Computed values

When ordered NiBr$_{1.25}$Cl$_{0.75}$ (space group P1, triclinic) is calculated with r2SCAN+rVV10, the average distance d$_{avg}$ from Br to the 2 nearest atoms is 2.335 Å. When Br1 Cl5 Hg1 In1 Tl1 (space group P1, triclinic) is calculated with r²SCAN, the average distance d$_{avg}$ from Br to the 2 nearest atoms is 2.711 Å. We ran r2SCAN+D3(BJ) on HfZrBr4Cl2 (space group C2) and found that its average distance d$_{avg}$ from Br to the 2 nearest atoms is 2.674 Å. When Ag3 Br5 (space group C2/m, monoclinic) is calculated with r²SCAN, the average distance d$_{avg}$ from Br to the 2 nearest atoms is 2.621 Å.